Calculated properties

crystal; system; method; remark; result
interstitial O in a stack of monoclinic HfO2(010) between Mo(110) electrodes with 5.6 more O per nm²; 1.5 Å from the electrode's outer plane at interface 2, 9.4×10¹³ per cm²; HSE06; one site in one model; "number of Bader electrons that the electrode gains from the defect -0.95; Bader charge of the O atom -1.23 e"
O vacancy in a stack of orthorhombic Hf0.5Zr0.5O2 between W(001) electrodes; 4.0 Å from the electrode's outer plane at interface 2, in the orthorhombic Hf0.5Zr0.5O2, at a site bonded to 1 Hf + 2 Zr, 7.5×10¹³ per cm²; r²SCAN; "one site in one model; unstable Bader basins"; number of Bader electrons that the electrode gains from the defect 0.00